Compound & Symmetry & Method & Mean atomic volume [Å³/atom] \\
\hline
Al1 Bi2 O6 Ru1 & #146 & DFT (PBE) & 12.0 \\